## AgCuCo₆ (Pmm2)
DFT-LDA results
net magnetization: 1.22 μ_B/atom

## Zr₂S (P3̄m1), (112̄0) face, 7.0 Å film
r2SCAN meta-GGA results
density of states within about 0.2 eV of the Fermi energy: 0.911 states/eV per atom

## Al₂PdIr₂FeTi₂ (P4̄m2), neutral titanium-on-iridium antisite (14-fold site), 32-atom cell
r2SCAN meta-GGA results
remark: doubtful
density of states within about 0.4 eV of the Fermi energy: 0.423 states/eV per atom
spin polarization P close to the Fermi level: 9.59 %
net spin magnetic moment per cell: 3.762 μB
maximum local spin moment: 1.975 μB

## Zn₉CuRu₂ (P4/mmm), neutral ruthenium-on-zinc antisite (site 4 of 4), 48-atom cell, from the pure elements
DFT (PBEsol) results
defect formation energy: 0.74 eV

## Au₁₀VNb (C2/m)
HSE06 hybrid DFT results
remark: not the ground state
density of states within about 0.4 eV of the Fermi energy: 0.323 states/eV per atom
spin polarization P close to the Fermi level: -10.09 %
maximum local spin moment: 2.679 μB

## MnCa₂Br₆, neutral manganese-on-calcium antisite in a sheet, 27-atom cell
HSE12s results
calculated maximum gap around the Fermi energy: 5.366 eV
calculated highest occupied to lowest unoccupied eigenvalue gap: 5.366 eV
net spin magnetic moment per cell: 20 μB
maximum local spin moment: 4.634 μB

## half-Heusler CuMgSb (F4̄3m), neutral copper self-interstitial, 24-atom cell, from the pure elements
DFT (PBEsol) results
defect formation energy: 1.41 eV

## Ni₂La₃N₃P₂ (I4/mmm), (100) face, 7.5 Å film
r2SCAN meta-GGA results
electron work function: 2.75 eV

## Y4AuAsSe2 (P2/m)
r2SCAN meta-GGA results
cell parameter a: 7.137 angstrom
b-axis lattice constant: 4.054 angstrom
length of lattice vector c: 7.218 angstrom

## In₄SbSe₃ (I4/mmm), (100) face, 14.7 Å film
DFT (PBEsol) results
calculated E_g: 0.00 eV

## AgAl7 (R-3m), (11-20) surface, 4.3 Å film
DFT-LDA results
remark: doubtful: it includes the strain energy of another functional's geometry
surface formation energy: 1.15 J/m²

## AuSr₂Sb (Fm3̄m), (110) face, 11.0 Å film
HISS+SOC results
calculated lowest direct bandgap: 0.917 eV

## triclinic CaGe₂O₅, substitutional copper on the germanium site (site 3 of 3), 1 in 8
DFT (PBEsol) results
net spin magnetic moment per cell: 3 μB
maximum local spin moment: 0.935 μB

## C15 V₂Ta (Fd3̄m), substitutional hafnium on the vanadium site, 1 in 16
r2SCAN meta-GGA results
density of states within about 0.4 eV of the Fermi energy: 1.240 states/eV per atom

## A15 SnMo₃ (Pm3̄n), substitutional germanium on the molybdenum site, 1 in 24
r2SCAN meta-GGA results
cell parameter a: 5.101 angstrom
average bond length at the dopant site (14 nearest neighbors): 2.986 angstrom
change in cell volume per atom: 0.433 %

## GaS (gallium(II) sulfide) (R3̄m), substitutional titanium on the gallium site, 1 in 14
PBEsol+DMFT results
largest paramagnetic-state d-shell local moment at long times: 0.972 μB
largest unscreened (instantaneous) d-shell local moment: 1.525 μB

## Co₃WTa (Cc)
DFT (PBEsol) results
atomic volume: 12.6 Å³ per atom

## CoZrMg (Cmcm)
HSE06 hybrid DFT results
remark: doubtful: it includes the strain energy of another functional's geometry
heat of formation: -0.03 eV atom⁻¹

## Mo₂W₂TiTa (I4/mmm)
DFT (PBEsol) results
isotropic aggregate V_P: 5.154 km/s
polycrystalline transverse sound velocity: 2.497 km/s
Debye temperature from elastic wave velocities: 333.6 K

## SnTaS₄ (P2₁/m), substitutional vanadium on the tantalum site, 1 in 4
PBEsol+DMFT results
largest paramagnetic-state d-shell local moment at long times: 2.235 μB
largest unscreened (instantaneous) d-shell local moment: 2.624 μB

## Fe₂CuInSe₄ (I4̄2m), neutral indium self-interstitial, 32-atom cell
HSE03 results
calculated highest occupied to lowest unoccupied eigenvalue gap: 0.067 eV
net spin magnetic moment per cell: 1 μB
maximum local spin moment: 3.502 μB

## BaPt2Al2 (P4/nmm), (100) surface, 6.6 Å film
HSE06 hybrid DFT results
remark: doubtful: it includes the strain energy of another functional's geometry
surface formation energy: 0.81 J/m²

## Cu₄YP₂ (P4₂/mnm), neutral yttrium-site vacancy, 28-atom cell
DFT-LDA results
density of states within about 0.4 eV of the Fermi energy: 0.249 states/eV per atom

## Al₅Zn₂Sr (Immm), (100) face, 10.4 Å film
HSE06 hybrid DFT results
density of states within about 0.2 eV of the Fermi energy: 0.306 states/eV per atom

## Nb₄Ta₂C₃ (Cm), substitutional molybdenum on the niobium site (site 4 of 4), 1 in 12
DFT (PBEsol) results
substitutional energy: 0.50 eV

## AuNi₄Yb (F4̄3m)
HSE06 hybrid DFT results
density of states within about 0.4 eV of the Fermi energy: 0.584 states/eV per atom
spin polarization P close to the Fermi level: -69.87 %
maximum local spin moment: 0.693 μB

## Al₂TiHf (P4/mmm), neutral interstitial hydrogen, 32-atom cell
HSE06 hybrid DFT results
density of states within about 0.4 eV of the Fermi energy: 0.519 states/eV per atom

## Ni₃Co₅Fe₈ (P4mm)
PBEsol+SOC results
density of states within about 0.4 eV of the Fermi energy: 1.102 states/eV per atom
maximum local spin moment: 2.770 μB
magnitude of the largest atomic orbital magnetic moment: 0.071 μB

## D019 WCo3 (P63/mmc), Zn substituting for W, 16.7% Zn
HSE06 hybrid DFT results
density of states within about 0.4 eV of the Fermi energy: 0.366 states/eV per atom
spin polarization P close to the Fermi level: 24.66 %
net spin magnetic moment per cell: 18.4 μB
maximum local spin moment: 1.488 μB

## Co₂WTi₃ (P4/mmm)
HSE06 hybrid DFT results
calculated E_g: 0.00 eV

## Ga₂MnBaGe (P2/m), substitutional cadmium on the gallium site, 1 in 12
r2SCAN meta-GGA results
substitutional energy: 0.46 eV

## YLa₅C₃Se₃ (Cm)
r2SCAN meta-GGA results
average distance from Y to its 3 nearest neighbors: 2.631 angstrom
average distance from La to its 3 nearest neighbors: 2.744 angstrom